Calculated properties

trigonal MoWSi2C4 (P3m1); hybrid DFT (HSE06); V/N: 11 Å³ per atom
trigonal Na3F2Cl (P-3m1); DFT (r2SCAN); V/N: 15 Å³ per atom
tetragonal Ti2Nb2CN3 (P4mm); DFT (PBEsol); V/N: 10 Å³ per atom
tetragonal Ag4Au2TaNbS8 (P-4m2), (001) in-plane biaxial strain of -3%; DFT (PBEsol); V/N: 25 Å³ per atom
Ag9Au (P4/mmm); r²SCAN+SOC; V/N: 17 Å³ per atom
orthorhombic Ba2SrMg (Cmmm); hybrid DFT (HSE06); V/N: 52 Å³ per atom
TaZrMo4 (F-43m); DFT (PBEsol); V/N: 17 Å³ per atom
monoclinic Zn2HgAsI3 (Pm); DFT (LDA); V/N: 32 Å³ per atom
RbAgSe (P63/mmc); hybrid DFT (HSE06); V/N: 30 Å³ per atom
monoclinic Cs2PbZn2Te4 (C2/m); DFT (PBEsol); V/N: 35 Å³ per atom
trigonal SnSi3Ge4 (P3m1), at p = 0.5 GPa; hybrid DFT (HSE06); V/N: 23 Å³ per atom
cubic ScHfIrPd (F-43m); DFT (PBEsol); V/N: 17 Å³ per atom